crystal; symmetry; case; method; remark; result
TiCu5; F-43m; -; SevenNet-l3i5 (machine-learned potential); -; bulk elastic modulus 162 GPa
KTiF2Cl2; P4/mmm; -; PBEsol; -; "average DOS within approximately ±0.4 eV of the Fermi level 0.402 states/eV per atom; spin polarization near the Fermi level 95.27 %; largest local magnetic moment (spin contribution) 0.745 μ_B"
Nb4Fe2NiPtSn4; I-4; -; evGW@r2SCAN; -; calculated energy gap 0.31 eV
Hf15TiZn4Ge4C8; P3m1; -; AM05; -; average DOS within approximately ±0.4 eV of the Fermi level 0.447 states/eV per atom
Hf2Si; I4/mcm; zinc replacing silicon, 1-in-8 replacement; r2SCAN; -; "cell length a 6.575 Å; unit cell dimension c 5.178 Å; average nearest-neighbor distance at the 10-coordinate dopant site 2.771 Å; change in average atomic volume 0.669 %"
ordered LaPd3Sn0.5Ge0.5; C2/m; -; PBEsol; -; "longitudinal wave speed cL in a polycrystal 3.397 km s⁻¹; S-wave velocity of the polycrystalline material 1.635 km s⁻¹; θD from the mean sound velocity 201.1 K"
Ag3Cu7(110) slab; Pmmm; t_film = 6.1 Å; PBEsol; doubtful; average DOS within approximately ±0.2 eV of the Fermi level 0.452 states/eV per atom
Ru5Rh7; P2/m; -; r2SCAN; -; "cell length a 5.367 Å; lattice parameter b 3.785 Å; unit cell dimension c 8.486 Å"
Ga8P5Sb3; R3; neutral P vacancy (site 2 of 3), 32-atom cell, from the pure elements; r2SCAN; -; formation enthalpy 1.57 eV
W2Mo8Cr; C2/m; -; MS1; -; calculated energy gap 0.00 eV
Ca2MgPt2; -; (100)-oriented film, roughly 9 Å in thickness, outermost Ca sites occupied by Sr; r2SCAN; doubtful; average DOS within approximately ±0.2 eV of the Fermi level 0.467 states/eV per atom
ordered In0.2Ga0.6Al0.2P; Cm; -; LDA; -; reciprocal of the direction-averaged inverse hole effective mass 0.225 m_e